Calculated properties

Within r2SCAN+rVV10, amorphous zinc tungsten indium oxide (W/(Zn+W+In) = 0.14, In/(Zn+W+In) = 0.11) (remark: a learned potential made the glass) is found to have a mass per unit volume of 6.177 g/cm^3, a modulus of elasticity of 83.8 GPa, a mean cationic coordination number ⟨CN⟩ of 4.55, an average distance between bonded atoms of 1.993 Å and a formation energy per atom (E_form) of -1.75 eV atom⁻¹.